r2SCAN+rVV10 predicts that a neutral sulfur antisite on the selenium site (S_Se) in Mo₃S₅Se (P3m1) (36-atom supercell) has a mean outward shift of the defect site's first shell of neighbours of -0.024 Å and a largest shift of a host atom of 0.025 Å.